Simulation summary

Formula, Space group, System, Method, Remark, Formation energy with Fermi level in mid gap [eV], Most stable charge with Fermi level in mid gap [e]
MgZn7Se8, F-43m, "Sr on Mg's site, an ordered alloy, with the pure elements as reservoirs", rev-vdW-DF2 with HSE06 band edges, not converged with the cell's size; not checked against measurements, 0.24, 0.00